Calculated properties

amorphous In-Ga-Zn oxide (In:Ga:Zn = 2:3:1), O atom (bonded to 3 In and 1 Ga; 2.96 Å from the defect) at an O vacancy (charge 0; the missing O was bonded to 2 In and 2 Ga; nearest metals Ga at 1.6 Å, In at 1.8 Å, In at 2.5 Å, Ga at 2.8 Å and Zn at 2.9 Å) by DFT (r2SCAN) (remark: such values missed their lab check; a learned potential made the glass; the sign means little, as η is near 1) → C_Q(¹⁷O) -2.96 MHz, quadrupolar asymmetry parameter η_Q 0.98
Al(C2H5)2(MeCp) adsorbed on Al-terminated D023-ZrAl3(110) by detailed balance with unit sticking on rev-vdW-DF2 (remark: this method missed its lab check on binding energies; some starts fell apart, so it may be short-lived) → common logarithm of the desorption rate coefficient k_des in s⁻¹ at 200 °C 5.8, common logarithm of the desorption rate coefficient k_des in s⁻¹ at 300 °C 8.0, common logarithm of the desorption rate coefficient k_des in s⁻¹ at 400 °C 9.5